DFT results

formula & symmetry & case & theory & remark & result \\
\hline
orthorhombic CaGa2S2Se2 & Cccm & - & DFT-HSE06 & - & mean atomic volume 23.9 Å^3/atom \\
monoclinic InAlSe2 & Cc & - & DFT (LDA) & doubtful: it relaxed to a cell whose proportions differ from the given one's by over 8% & electron effective mass m* 0.28 m_e \\
SrZnNBr & R-3m & - & DFT-PBEsol & doubtful & reciprocal of the direction-averaged inverse hole effective mass 3.058 m_e \\
orthorhombic SnSi3C2Ge2 & Pmm2 & - & DFT-PBEsol & - & density of electronic states g(E) within roughly 0.2 eV on either side of the Fermi level 0.299 states/eV per atom \\
tetragonal InGa2Zn & P4/mmm & - & DFT-r2SCAN & - & mean atomic volume 19.7 Å^3/atom \\
monoclinic InGa3AsSb3 & Cm & under 3 GPa pressure & r2SCAN+SOC & - & density of electronic states g(E) within roughly 0.2 eV on either side of the Fermi level 0.353 states/eV per atom \\
trigonal Ba2LaS3 & P-3m1 & - & DFT-HSE06 & - & calculated bandgap 0.00 eV \\
Ta2RuAl & Immm & - & MS2 & - & mean atomic volume 15.7 Å^3/atom \\
orthorhombic Cs2Pt3Se4 & Fmmm & - & MACE-MPA-0 (machine-learned potential) & - & mean atomic volume 31.3 Å^3/atom \\
rhombohedral Ba6MgZnO8 & R32 & - & rigid-ion Morse (force field) & - & B0 59 GPa \\
TiIrRuGe & I-4m2 & - & PET-OMat-S (machine-learned potential) & without LO-TO splitting & highest optical phonon frequency at Γ 241 1/cm \\
CrFeB8 & P2/m & - & DFT-r2SCAN & - & density of electronic states g(E) within roughly 0.4 eV on either side of the Fermi level 0.178 states/eV per atom; formation energy referenced to the Pnnm phases of FeB4 and CrB4 -7.010 meV per atom \\